hexagonal Ti5Si3 (No. 193), native Ti interstitial, non-split, open-site interstitial, lowest E_f of those found / r2SCAN + dilute-defect thermodynamics with r2SCAN vibrations (remark: not checked against measurements; uses lower magnetic states in which it wasn't relaxed) / log10 of the equilibrium defect concentration per lattice site at 400 °C in the stoichiometric crystal -21.4 / log10 ceq (per lattice site) at 400 °C, Si-rich by 0.2 at.% -27.0 / log10 ceq (per lattice site) at 400 °C, Ti-rich by 0.2 at.% -18.0
orthorhombic AlHf (No. 63), Al-on-Hf antisite defect / r2SCAN + dilute-defect thermodynamics with r2SCAN vibrations (remark: not checked against measurements) / log10 of the equilibrium defect concentration per lattice site at 400 °C in the stoichiometric crystal -9.6 / log10 ceq (per lattice site) at 400 °C, Al-rich by 0.2 at.% -2.7 / log10 ceq (per lattice site) at 400 °C, Hf-rich by 0.2 at.% -16.5
orthorhombic PdSi (No. 62), Pd-on-Si antisite defect / RPBE + dilute-defect thermodynamics with r2SCAN vibrations (remark: not checked against measurements) / log10 of the equilibrium defect concentration per lattice site at 400 °C in the stoichiometric crystal -11.4 / log10 ceq (per lattice site) at 400 °C, Pd-rich by 0.2 at.% -4.2 / log10 ceq (per lattice site) at 400 °C, Si-rich by 0.2 at.% -16.7
cubic LiAl3 (No. 221), Al-on-Li antisite defect / r2SCAN + dilute-defect thermodynamics with r2SCAN vibrations (remark: not checked against measurements) / log10 of the equilibrium defect concentration per lattice site at 400 °C in the stoichiometric crystal -2.3 / log10 ceq (per lattice site) at 400 °C, Al-rich by 0.2 at.% -2.2 / log10 ceq (per lattice site) at 400 °C, Li-rich by 0.2 at.% -2.4
orthorhombic AlCu3 (No. 59), Al_Cu antisite paired with an Cu interstitial, energetically most favorable such geometry found, axes chosen so that a < b / RPBE + dilute-defect thermodynamics with r2SCAN vibrations (remark: not checked against measurements) / log10 of the equilibrium defect concentration per lattice site at 400 °C in the stoichiometric crystal -18.3 / log10 ceq (per lattice site) at 400 °C, Al-rich by 0.2 at.% -18.1 / log10 ceq (per lattice site) at 400 °C, Cu-rich by 0.2 at.% -18.4
cubic Al2Au (No. 225), native Al interstitial, non-split, open-site interstitial, lowest E_f of those found / r2SCAN + dilute-defect thermodynamics with r2SCAN vibrations (remark: not checked against measurements) / log10 of the equilibrium defect concentration per lattice site at 400 °C in the stoichiometric crystal -11.5 / log10 ceq (per lattice site) at 400 °C, Al-rich by 0.2 at.% -9.1 / log10 ceq (per lattice site) at 400 °C, Au-rich by 0.2 at.% -14.0
orthorhombic Rh2Si (No. 62), Rh vacancy, Wyckoff site of multiplicity 4 (.m.), energetically most favorable such form identified / RPBE + dilute-defect thermodynamics with r2SCAN vibrations (remark: the same calculation in r2SCAN missed its lab check on diffusion in compounds) / log10 of the equilibrium defect concentration per lattice site at 400 °C in the stoichiometric crystal -9.7 / log10 ceq (per lattice site) at 400 °C, Rh-rich by 0.2 at.% -12.2 / log10 ceq (per lattice site) at 400 °C, Si-rich by 0.2 at.% -5.1
orthorhombic TiSi2 (No. 70), Si vacancy, a < b < c / RPBE + dilute-defect thermodynamics with r2SCAN vibrations (remark: the same calculation in r2SCAN missed its lab check on diffusion in compounds) / log10 of the equilibrium defect concentration per lattice site at 400 °C in the stoichiometric crystal -15.8 / log10 ceq (per lattice site) at 400 °C, Si-rich by 0.2 at.% -20.8 / log10 ceq (per lattice site) at 400 °C, Ti-rich by 0.2 at.% -11.4
CaSi (Cmcm), Si on Ca's site / r2SCAN + dilute-defect thermodynamics with r2SCAN vibrations (remark: not checked against measurements; uses lower magnetic states in which it wasn't relaxed) / log10 of the equilibrium defect concentration per lattice site at 400 °C in the stoichiometric crystal -15.6 / log10 ceq (per lattice site) at 400 °C, Ca-rich by 0.2 at.% -30.8 / log10 ceq (per lattice site) at 400 °C, Si-rich by 0.2 at.% -2.7
cubic AlRu (No. 221), Al_Ru antisite paired with an Ru interstitial, most stable configuration found / r2SCAN + dilute-defect thermodynamics with r2SCAN vibrations (remark: not checked against measurements; uses lower magnetic states in which it wasn't relaxed) / log10 of the equilibrium defect concentration per lattice site at 400 °C in the stoichiometric crystal -35.9 / log10 ceq (per lattice site) at 400 °C, Al-rich by 0.2 at.% -33.9 / log10 ceq (per lattice site) at 400 °C, Ru-rich by 0.2 at.% -37.9
cubic ScAl2 (No. 227), Al-on-Sc antisite defect / RPBE + dilute-defect thermodynamics with r2SCAN vibrations (remark: not checked against measurements) / log10 of the equilibrium defect concentration per lattice site at 400 °C in the stoichiometric crystal -9.2 / log10 ceq (per lattice site) at 400 °C, Al-rich by 0.2 at.% -2.7 / log10 ceq (per lattice site) at 400 °C, Sc-rich by 0.2 at.% -15.9
orthorhombic AlZr (No. 63), native Al interstitial, non-split, open-site interstitial, lowest E_f of those found / RPBE + dilute-defect thermodynamics with r2SCAN vibrations (remark: not checked against measurements) / log10 of the equilibrium defect concentration per lattice site at 400 °C in the stoichiometric crystal -18.3 / log10 ceq (per lattice site) at 400 °C, Al-rich by 0.2 at.% -15.2 / log10 ceq (per lattice site) at 400 °C, Zr-rich by 0.2 at.% -21.4
tetragonal TiAl3 (No. 139), native Ti interstitial, D0_22-ordered tetragonal phase, Ti interstitial sharing an Al site with the Al atom, Ti-Al axis ≈ ⟨001⟩ / PBEsol + dilute-defect thermodynamics with r2SCAN vibrations (remark: not checked against measurements) / log10 of the equilibrium defect concentration per lattice site at 400 °C in the stoichiometric crystal -32.0 / log10 ceq (per lattice site) at 400 °C, Al-rich by 0.2 at.% -36.9 / log10 ceq (per lattice site) at 400 °C, Ti-rich by 0.2 at.% -27.1
orthorhombic NiAl3 (No. 62), Al_Ni antisite paired with an Ni interstitial, most stable configuration found / RPBE + dilute-defect thermodynamics with r2SCAN vibrations (remark: not checked against measurements) / log10 of the equilibrium defect concentration per lattice site at 400 °C in the stoichiometric crystal -12.7 / log10 ceq (per lattice site) at 400 °C, Al-rich by 0.2 at.% -11.4 / log10 ceq (per lattice site) at 400 °C, Ni-rich by 0.2 at.% -13.8
cubic Mo3Si (No. 223), native Mo interstitial, non-split, open-site interstitial, lowest E_f of those found / RPBE + dilute-defect thermodynamics with r2SCAN vibrations (remark: not checked against measurements) / log10 of the equilibrium defect concentration per lattice site at 400 °C in the stoichiometric crystal -48.1 / log10 ceq (per lattice site) at 400 °C, Mo-rich by 0.2 at.% -46.0 / log10 ceq (per lattice site) at 400 °C, Si-rich by 0.2 at.% -50.2
Hf2Si (I4/mcm), Hf vacancy / PBEsol + dilute-defect thermodynamics with r2SCAN vibrations (remark: the same calculation in r2SCAN missed its lab check on diffusion in compounds) / log10 of the equilibrium defect concentration per lattice site at 400 °C in the stoichiometric crystal -28.6 / log10 ceq (per lattice site) at 400 °C, Hf-rich by 0.2 at.% -35.5 / log10 ceq (per lattice site) at 400 °C, Si-rich by 0.2 at.% -23.3
cubic OsSi (No. 221), Os vacancy / PBEsol + dilute-defect thermodynamics with r2SCAN vibrations (remark: the same calculation in r2SCAN missed its lab check on diffusion in compounds; uses lower magnetic states in which it wasn't relaxed) / log10 of the equilibrium defect concentration per lattice site at 400 °C in the stoichiometric crystal -8.8 / log10 ceq (per lattice site) at 400 °C, Os-rich by 0.2 at.% -15.1 / log10 ceq (per lattice site) at 400 °C, Si-rich by 0.2 at.% -2.4
ScSi (Cmcm), Si vacancy / r2SCAN + dilute-defect thermodynamics with r2SCAN vibrations (remark: this method missed its lab check on diffusion in compounds) / log10 of the equilibrium defect concentration per lattice site at 400 °C in the stoichiometric crystal -15.2 / log10 ceq (per lattice site) at 400 °C, Sc-rich by 0.2 at.% -2.4 / log10 ceq (per lattice site) at 400 °C, Si-rich by 0.2 at.% -24.0
monoclinic Mo3Al8 (No. 12), Al vacancy, mult. 4, site sym. m, lowest such form obtained, beta = 101° / RPBE + dilute-defect thermodynamics with r2SCAN vibrations (remark: the same calculation in r2SCAN missed its lab check on diffusion in compounds) / log10 of the equilibrium defect concentration per lattice site at 400 °C in the stoichiometric crystal -14.0 / log10 ceq (per lattice site) at 400 °C, Al-rich by 0.2 at.% -16.6 / log10 ceq (per lattice site) at 400 °C, Mo-rich by 0.2 at.% -11.6
tetragonal Al2Cu (No. 140), Al_Cu antisite paired with an Cu interstitial, most stable configuration found / r2SCAN + dilute-defect thermodynamics with r2SCAN vibrations (remark: not checked against measurements) / log10 of the equilibrium defect concentration per lattice site at 400 °C in the stoichiometric crystal -9.1 / log10 ceq (per lattice site) at 400 °C, Al-rich by 0.2 at.% -8.4 / log10 ceq (per lattice site) at 400 °C, Cu-rich by 0.2 at.% -9.8
cubic RhSi (No. 198), native Rh interstitial, non-split, open-site interstitial, lowest E_f of those found / RPBE + dilute-defect thermodynamics with r2SCAN vibrations (remark: not checked against measurements) / log10 of the equilibrium defect concentration per lattice site at 400 °C in the stoichiometric crystal -24.4 / log10 ceq (per lattice site) at 400 °C, Rh-rich by 0.2 at.% -19.8 / log10 ceq (per lattice site) at 400 °C, Si-rich by 0.2 at.% -29.0
tetragonal NbAl3 (No. 139), Al vacancy, DO22 phase, 4-fold site with -4m2 symmetry / RPBE + dilute-defect thermodynamics with r2SCAN vibrations (remark: the same calculation in r2SCAN missed its lab check on diffusion in compounds) / log10 of the equilibrium defect concentration per lattice site at 400 °C in the stoichiometric crystal -15.6 / log10 ceq (per lattice site) at 400 °C, Al-rich by 0.2 at.% -18.6 / log10 ceq (per lattice site) at 400 °C, Nb-rich by 0.2 at.% -13.3
Pd2Si (P-62m), interstitial Pd, in an open site, not as a dumbbell, lowest such form found / r2SCAN + dilute-defect thermodynamics with r2SCAN vibrations (remark: not checked against measurements; the vibrations may not be converged with the k-points; the crystal distorts easily, so it may depend on the cell; may be far off, as the crystal is nearly unstable) / log10 of the equilibrium defect concentration per lattice site at 400 °C in the stoichiometric crystal -8.3 / log10 ceq (per lattice site) at 400 °C, Pd-rich by 0.2 at.% -5.4 / log10 ceq (per lattice site) at 400 °C, Si-rich by 0.2 at.% -11.7
NiSi2 (Fm-3m), Si on Ni's site / PBEsol + dilute-defect thermodynamics with r2SCAN vibrations (remark: not checked against measurements; which defect holds an off-stoichiometry is unsure) / log10 of the equilibrium defect concentration per lattice site at 400 °C in the stoichiometric crystal -8.2 / log10 ceq (per lattice site) at 400 °C, Ni-rich by 0.2 at.% -11.3 / log10 ceq (per lattice site) at 400 °C, Si-rich by 0.2 at.% -3.7
cubic AlOs (No. 221), native Os interstitial, non-split, open-site interstitial, lowest E_f of those found / RPBE + dilute-defect thermodynamics with r2SCAN vibrations (remark: not checked against measurements; uses lower magnetic states in which it wasn't relaxed) / log10 of the equilibrium defect concentration per lattice site at 400 °C in the stoichiometric crystal -39.3 / log10 ceq (per lattice site) at 400 °C, Al-rich by 0.2 at.% -41.3 / log10 ceq (per lattice site) at 400 °C, Os-rich by 0.2 at.% -37.4
Al2Y (Fd-3m), Al vacancy / r2SCAN + dilute-defect thermodynamics with r2SCAN vibrations (remark: this method missed its lab check on diffusion in compounds) / log10 of the equilibrium defect concentration per lattice site at 400 °C in the stoichiometric crystal -12.0 / log10 ceq (per lattice site) at 400 °C, Al-rich by 0.2 at.% -15.2 / log10 ceq (per lattice site) at 400 °C, Y-rich by 0.2 at.% -8.4
orthorhombic HfSi2 (No. 63), Hf_Si antisite paired with an Si interstitial, most stable configuration found / r2SCAN + dilute-defect thermodynamics with r2SCAN vibrations (remark: not checked against measurements) / log10 of the equilibrium defect concentration per lattice site at 400 °C in the stoichiometric crystal -43.1 / log10 ceq (per lattice site) at 400 °C, Hf-rich by 0.2 at.% -37.2 / log10 ceq (per lattice site) at 400 °C, Si-rich by 0.2 at.% -46.1
Al3Zr (Pm-3m), interstitial Al, Al-Al dumbbell on Al's site, oriented about ⟨001⟩ / PBEsol + dilute-defect thermodynamics with r2SCAN vibrations (remark: not checked against measurements) / log10 of the equilibrium defect concentration per lattice site at 400 °C in the stoichiometric crystal -24.0 / log10 ceq (per lattice site) at 400 °C, Al-rich by 0.2 at.% -22.9 / log10 ceq (per lattice site) at 400 °C, Zr-rich by 0.2 at.% -24.9
cubic AlZr3 (No. 221), Al vacancy / r2SCAN + dilute-defect thermodynamics with r2SCAN vibrations (remark: this method missed its lab check on diffusion in compounds) / log10 of the equilibrium defect concentration per lattice site at 400 °C in the stoichiometric crystal -18.2 / log10 ceq (per lattice site) at 400 °C, Al-rich by 0.2 at.% -20.5 / log10 ceq (per lattice site) at 400 °C, Zr-rich by 0.2 at.% -16.0
monoclinic AlAu (No. 11), native Al interstitial, most stable open-site configuration found, dumbbells excluded, monoclinic angle β = 92° / r2SCAN + dilute-defect thermodynamics with r2SCAN vibrations (remark: not checked against measurements) / log10 of the equilibrium defect concentration per lattice site at 400 °C in the stoichiometric crystal -13.2 / log10 ceq (per lattice site) at 400 °C, Al-rich by 0.2 at.% -11.4 / log10 ceq (per lattice site) at 400 °C, Au-rich by 0.2 at.% -15.6
Al2Lu (Fd-3m), interstitial Al, Al-Al dumbbell on Al's site, oriented about ⟨10-1⟩ / RPBE + dilute-defect thermodynamics with r2SCAN vibrations (remark: not checked against measurements) / log10 of the equilibrium defect concentration per lattice site at 400 °C in the stoichiometric crystal -25.8 / log10 ceq (per lattice site) at 400 °C, Al-rich by 0.2 at.% -23.4 / log10 ceq (per lattice site) at 400 °C, Lu-rich by 0.2 at.% -28.2
tetragonal LaSi2 (No. 141), La_Si antisite paired with an Si interstitial, most stable configuration found / r2SCAN + dilute-defect thermodynamics with r2SCAN vibrations (remark: not checked against measurements) / log10 of the equilibrium defect concentration per lattice site at 400 °C in the stoichiometric crystal -48.7 / log10 ceq (per lattice site) at 400 °C, La-rich by 0.2 at.% -41.6 / log10 ceq (per lattice site) at 400 °C, Si-rich by 0.2 at.% -52.3